Calculated properties

crystal; space group; case; functional; result
TaMo₂VS₈; Pmm2, orthorhombic; substitutional Bi on the Mo site (site 2 of 2), 1 of 4 replaced; r2SCAN+D3(BJ); substitution energy E_sub 5.28 eV
RhSb3S8; R-3m; -; rev-vdW-DF2; formation energy per atom -0.35 eV/atom
Ga₃AlY₄O₁₂; P1̄, triclinic; -; MACE-MPA-0+D3(BJ) (machine-learned potential); "G_VRH 92.99 GPa; VRH-averaged elastic modulus E 240.0 GPa; maximum zone-centre vibrational frequency of the computational cell 675.2 cm⁻¹; ΔH_mix relative to YGaO₃ (Pnma) and YAlO₃ (Pnma) 4.925 meV atom⁻¹; Poisson's ratio from the Hill-averaged bulk and shear moduli 0.291; speed of sound (longitudinal, polycrystalline) 7.285 km s⁻¹"
HfMg₂O₄(100) surface; C2/m, monoclinic; film thickness 15.8 Å; DFT-HSE06; VBM depth below vacuum 7.34 eV
Mo₂WTi₂Ta; P4/mmm, tetragonal; -; EAM (force field); "G_VRH 90.37 GPa; VRH-averaged elastic modulus E 238.1 GPa; single-crystal elastic constant C11 311.3 GPa; single-crystal elastic constant C12 172.4 GPa; single-crystal elastic constant C13 170.6 GPa; single-crystal elastic constant C33 305.6 GPa"
Nb₅Se₄; I4/m, tetragonal; -; OFR2; density of states N(E) averaged over approximately E_F ± 0.4 eV 0.538 states/eV per atom
2H-niobium diselenide; -; substitutional Ga on the Nb site, 1 of 8 replaced; rVV10; substitution energy E_sub 2.22 eV
Ca2Zn3; Immm; (100) surface, 8.8 Å film; BLYP; electron work function 1.91 eV
A15 Nb3Si; Pm-3n; Ni substituting for Nb, 1 in 24; r2SCAN+rVV10; substitution energy E_sub 0.04 eV
CuBa₂O₃; Immm, orthorhombic; substitutional Br on the O site (next to 2 Cu), 1 of 15 replaced; TASK; density of states N(E) averaged over approximately E_F ± 0.4 eV 0.098 states/eV per atom
Sn₃Ni₂IrLa₃; P6̄2m, hexagonal; -; MACE-MPA-0 (machine-learned potential); average volume per atom 22.8 A^3/atom
Cs2KCdF6; C2/m; neutral Cd interstitial, 30-atom cell; vdW-DF3-opt2; density of states N(E) averaged over approximately E_F ± 0.4 eV 0.388 states/eV per atom
Cu₃NiZr₂Si₄; P4̄m2, tetragonal; substitutional Ag on the Cu site (site 1 of 3), 1 of 12 replaced; DFT-r2SCAN; "a-axis lattice constant 3.756 Å; lattice constant c 10.07 Å; mean dopant-site bond length (CN = 4) 2.386 Å; volume change per atom 1.189 %"
Sc₅Te₃; P6₃/mcm, hexagonal; -; DFT-r2SCAN; density of states N(E) averaged over approximately E_F ± 0.4 eV 0.805 states/eV per atom
Zn₂Ca₂SiGe; P6̄m2, hexagonal; neutral missing Zn atom (next to 3 Si), 24-atom cell, chemical potentials of the pure elements; DFT-PBEsol; energy of formation 1.59 eV
Ni₂W(101̄0) surface; P6/mmm, hexagonal; film thickness 7.0 Å; BEEF-vdW; surface energy 2.66 J/m^2